DFT results

crystal  case  theory  remark  Fermi-referenced W 4f7/2 XPS binding energy calibrated to a single measured peak [eV]  ΔBE(W 4f7/2) vs. the substrate peak [eV]  initial-state W 4f7/2 chemical shift referenced to the substrate signal [eV]  core-hole screening contribution to the W 4f7/2 BE shift relative to the substrate signal [eV]
bare W(110)  surface W atom (bonded to 10 W, and to O of the adsorbate; level with the adsorbate-free surface's top heavy atom; one of 2 alike) beside reacted acetic acid (split into C2H4O (on W) and O (on W)), coverage 0.88 per nm²  r2SCAN ΔSCF on r2SCAN+rVV10 geometries  its lab check passed, but had no case like this; other products may be lower  31.31  -0.08  0.04  -0.12